DFT results

Within HSE06 on r2SCAN geometries, a Zn atom (bonded to 4 O; 3.83 Å from the defect) (the higher in coupling of 2 such) at an O vacancy holding two H (charge +2; as one H on metal and a hydroxyl; the missing O was bonded to 3 In and 1 Ga; nearest metals In at 2.1 Å, In at 2.2 Å, Ga at 2.3 Å, In at 2.4 Å and Ga at 3.4 Å) in amorphous InGaZnO4 (remark: such values missed their lab check; a learned potential made the glass) is found to have a ⁶⁷Zn quadrupole coupling constant (C_Q) of 43.4 MHz.